DFT results

According to r2SCAN, W2O3(PO4)2 (space group Pnnm) has an electron density of states mass of 7.8 m_e, an effective density of conduction states at 300 K of 5.4e+20 per cm³, a distance to the next conduction band of 0.00 eV, a hole mass of 4.8 m_e, a hole density of states mass of 9.3 m_e and an effective density of valence states at 300 K of 7.1e+20 per cm³.
At the r2SCAN level, LiMgRhO4 (space group Imma) shows an electron density of states mass of 8.5 m_e, an effective density of conduction states at 300 K of 6.2e+20 per cm³, a distance to the next conduction band of its spin of 0.00 eV, a hole mass of 1.9 m_e, a hole density of states mass of 5.3 m_e and an effective density of valence states at 300 K of 3.1e+20 per cm³.
According to r2SCAN, Rb2SrCeO4 (space group P2/m) has an electron density of states mass of 22 m_e, an effective density of conduction states at 300 K of 2.6e+21 per cm³, a distance to the next conduction band of 0.04 eV, a hole mass of 2.3 m_e, a hole density of states mass of 5.1 m_e and an effective density of valence states at 300 K of 2.9e+20 per cm³.
At the r²SCAN+rVV10 level, ordered Na0.5Li0.5SnBr3 (space group R3) shows an electron density of states mass of 4.6 m_e, an effective density of conduction states at 300 K of 2.5e+20 per cm³, a distance to the next conduction band of 0.00 eV, a hole mass of 1.1 m_e, a hole density of states mass of 1.1 m_e and an effective density of valence states at 300 K of 2.9e+19 per cm³.
According to r2SCAN, DyYO2(CN2) (space group P3m1) has an electron density of states mass of 0.80 m_e, an effective density of conduction states at 300 K of 1.8e+19 per cm³, a distance to the next conduction band of 1.19 eV, a hole mass of 3.0 m_e, a hole density of states mass of 8.1 m_e and an effective density of valence states at 300 K of 5.8e+20 per cm³.
At the r²SCAN+rVV10 level, K2PI5 (space group I4mm) shows an electron density of states mass of 1.4 m_e, an effective density of conduction states at 300 K of 4.2e+19 per cm³, a distance to the next conduction band of 0.92 eV, a hole mass of 1.9 m_e, a hole density of states mass of 4.3 m_e and an effective density of valence states at 300 K of 2.2e+20 per cm³.
At the r2SCAN level, UO2(IO3)2 (space group P21/c) shows an electron density of states mass of 26 m_e, an effective density of conduction states at 300 K of 3.4e+21 per cm³, a distance to the next conduction band of 0.00 eV, a hole mass of 6.3 m_e, a hole density of states mass of 7.8 m_e and an effective density of valence states at 300 K of 5.5e+20 per cm³.
According to r2SCAN, SrReO3 (space group C2/m) has an electron density of states mass of 2.0 m_e, an effective density of conduction states at 300 K of 7e+19 per cm³, a distance to the next conduction band of 1.03 eV, a hole mass of 2.7 m_e, a hole density of states mass of 4.2 m_e and an effective density of valence states at 300 K of 2.1e+20 per cm³.